{"formula": "Ga2HfZr2", "sg": "P4/mbm", "xc": "HSE06", "density of states within about 0.2 eV of the Fermi level [states/eV per atom]": 0.915}
{"formula": "CoRh", "case": "film, in (110) orientation,, ~9 Å thick ({100} of the parent cubic lattice), outermost Co replaced by Nb", "xc": "r²SCAN", "density of states within about 0.2 eV of the Fermi level [states/eV per atom]": 0.948, "spin polarisation near the Fermi level [%]": -33.95, "largest spin moment on one atom [μB]": 2.168}
{"formula": "Ag2PdY3 (110) surface", "sg": "P4/mmm", "case": "thickness t = 10.0 Å", "xc": "GGA-PBEsol", "density of states within about 0.2 eV of the Fermi level [states/eV per atom]": 0.827}
{"formula": "N4Nb3V (11-20) surface", "sg": "P3m1", "case": "thickness t = 7.8 Å", "xc": "r²SCAN", "density of states within about 0.2 eV of the Fermi level [states/eV per atom]": 0.386}
{"formula": "Au5Ca6Pd (010) surface", "sg": "Cmmm", "case": "thickness t = 7.5 Å", "xc": "HISS", "remark": "doubtful", "density of states within about 0.2 eV of the Fermi level [states/eV per atom]": 0.403}
{"formula": "RhTi2 (001) surface", "sg": "I4/mmm", "case": "thickness t = 9.7 Å", "xc": "GGA-PBEsol", "density of states within about 0.2 eV of the Fermi level [states/eV per atom]": 1.514}
{"formula": "Pt2Ta (001) surface", "sg": "Pnma", "case": "thickness t = 17.0 Å", "xc": "GGA-PBEsol", "density of states within about 0.2 eV of the Fermi level [states/eV per atom]": 0.515}
{"formula": "Ag4Zr (110) surface", "sg": "I4/m", "case": "thickness t = 13.9 Å", "xc": "v2-sregTM", "density of states within about 0.2 eV of the Fermi level [states/eV per atom]": 0.435}
{"formula": "C2Ta2V", "sg": "R-3m", "xc": "r²SCAN", "density of states within about 0.2 eV of the Fermi level [states/eV per atom]": 0.371}
{"formula": "In2LaMgZn (100) surface", "sg": "I-4m2", "case": "thickness t = 9.0 Å", "xc": "r²SCAN", "density of states within about 0.2 eV of the Fermi level [states/eV per atom]": 0.598}
{"formula": "Co5Pt4", "case": "film, in (110) orientation,, ~11 Å thick ({100} of the parent cubic lattice)", "xc": "r²SCAN", "density of states within about 0.2 eV of the Fermi level [states/eV per atom]": 0.828, "spin polarisation near the Fermi level [%]": -64.97, "largest spin moment on one atom [μB]": 2.140}
{"formula": "Al2Cu", "case": "film, in (010) orientation,, ~8 Å thick ({110} of the parent cubic lattice), outermost Cu replaced by Ru", "xc": "GGA-PBEsol", "remark": "doubtful", "density of states within about 0.2 eV of the Fermi level [states/eV per atom]": 0.388}
{"formula": "AgAuSr (11-20) surface", "sg": "P-6m2", "case": "thickness t = 4.7 Å", "xc": "GGA-PBEsol", "density of states within about 0.2 eV of the Fermi level [states/eV per atom]": 0.475}
{"formula": "SiTi8 (100) surface", "sg": "I4/mmm", "case": "thickness t = 8.6 Å", "xc": "GGA-PBEsol", "density of states within about 0.2 eV of the Fermi level [states/eV per atom]": 1.323}
{"formula": "HfTi2V2N5", "sg": "I4/mmm", "case": "(001) surface, 10.6 Å film", "xc": "GGA-PBEsol", "density of states within about 0.2 eV of the Fermi level [states/eV per atom]": 0.637}
{"formula": "NiAl5", "case": "(110) film, about 8 Å thick, with Co for the outermost Al", "xc": "HSE06", "density of states within about 0.2 eV of the Fermi level [states/eV per atom]": 0.216, "spin polarisation near the Fermi level [%]": 33.36, "largest spin moment on one atom [μB]": 1.861}